Simulation summary

Formula; System; Theory; Remark; Result
trisilylamine adsorbed on a free sheet of graphene; coverage 0.77 per nm², intact; RPBE-D3//r²SCAN+rVV10; not checked against measurements; adsorption energy (negative if bound) -0.49 eV
In-Ga-Zn oxide (amorphous, 4:2:3 metal atomic ratio); "O atom (bonded to 2 In and 1 Ga; 2.80 Å from the defect) at interstitial H (charge +1; as a hydroxyl; nearest metals Zn at 2.4 Å, Zn at 2.5 Å, Zn at 2.6 Å, In at 2.8 Å and In at 3.6 Å)"; DFT-r2SCAN; "such values missed their lab check; a learned potential made the glass; includes a lasting rearrangement of the glass"; "quadrupole coupling C_Q of ¹⁷O 5.60 MHz; field-gradient asymmetry η 0.62"